Task: estimate the DFT-LDA result for the (10-11) surface of Ir2Ni3 (space group R-3m) (6.8 Å film).
Answer: work function 4.8 eV

Q: What does HLE17 give for a (001) film of Zr3As2 (about 10 Å thick, with Ta for the outermost Zr)?
A: The work function is 4.6 eV.

Task: estimate the PBEsol+SOC result for the (100) facet of barium palladium aluminum silicide BaPdAlSi2 (space group I-4m2) (slab thickness = 6.4 Å).
Answer: work function 3.7 eV

Task: estimate the r2SCAN+SOC result for the (101) facet of intermetallic Mg2La3Ag (space group P4/mmm) (slab thickness = 11.0 Å).
Answer: work function 2.8 eV

Q: What does GGA-PBEsol give for the (100) facet of titanium tin carbide Ti3SnC (space group P4/mbm) (slab thickness = 5.9 Å)?
A: The work function is 2.9 eV.

Q: What does r2SCAN+SOC give for the (010) facet of yttrium bismuth selenide Y6BiSe5 (space group C2/m) (slab thickness = 18.4 Å)?
A: The work function is 2.7 eV.

Q: What does BEEF-vdW give for the (101) surface of Ba2La4Sb3O2 (space group I4/mmm) (14.5 Å film)?
A: The work function is 2.7 eV.

Q: What does GGA-PBEsol give for the (110) facet of intermetallic Ir8Cu (space group I4/mmm) (slab thickness = 11.4 Å)?
A: The work function is 5.7 eV.

Q: What does GGA-PBEsol give for a (110)-oriented film of Ru3PtGeSi3 (about 11 Å thick, with vanadium in place of the outermost silicon)?
A: The work function is 4.8 eV.

Q: What does GGA-PBEsol give for the (10-10) surface of Hf2As (space group P-62m) (12.5 Å film)?
A: The work function is 4.0 eV.

Task: estimate the GGA-PBEsol result for the (0001) facet of intermetallic TaCo3 (space group P6_3/mmc) (slab thickness = 8.2 Å).
Answer: work function 5.0 eV

As measured, Ru (hcp, P63/mmc) has a work function of 4.71 eV (298 K).
Task: estimate the HSE result for the (11-20) facet of elemental ruthenium (Ru) (space group R-3m) (slab thickness = 4.0 Å).
Answer: work function 4.2 eV

Task: estimate the HSE12 result for the (100) facet of SrIrBN (space group P4/nmm) (slab thickness = 9.4 Å).
Answer: work function 3.7 eV

Q: What does r2SCAN+SOC give for the (11-20) facet of intermetallic Ba2PtCu (space group R3m) (slab thickness = 6.7 Å)?
A: The work function is 2.5 eV.

Task: estimate the r²SCAN result for the (100) surface of TiCoAl (space group I4mm) (5.6 Å film).
Answer: work function 3.6 eV

Task: estimate the GGA-PBEsol result for the (001) surface of TaNbGe (space group Pnma) (8.4 Å film).
Answer: work function 4.4 eV

Q: What does optB86b-vdW give for a (111) film of WMo (about 7 Å thick, with Ru for the outermost W)?
A: The work function is 4.7 eV.

Q: What does DFT-LDA give for a (010)-oriented film of intermetallic Mn5Fe (about 11 Å thick, with vanadium in place of the outermost manganese)?
A: The work function is 5.2 eV.

Task: estimate the DFT-LDA result for the (0001) surface of Ag2CuAl2 (space group R-3m) (10.7 Å film) (remark: doubtful).
Answer: work function 5.0 eV

Task: estimate the GGA-PBEsol result for a (100)-oriented film of intermetallic Pt5Ag6 (parent-cubic {211} orientation, thickness of about 9 Å, with replacement of the outermost platinum by gold).
Answer: work function 4.9 eV

Task: estimate the r²SCAN result for a (0001) film of Ru2IrO6 (about 8 Å thick ({111} on the underlying cubic axes), with Se for the outermost O).
Answer: work function 5.2 eV

Q: What does GGA-PBEsol give for a (010) film of TiTaO4 (about 11 Å thick (on the ordered crystal's own axes), with S for the outermost O)?
A: The work function is 5.2 eV.

Task: estimate the HSE result for the (100) facet of intermetallic WPtNi2 (space group I-4m2) (slab thickness = 5.5 Å).
Answer: work function 5.0 eV

Task: estimate the r²SCAN result for the (11-20) facet of Ta2NbCN2 (space group P3m1) (slab thickness = 5.9 Å).
Answer: work function 4.4 eV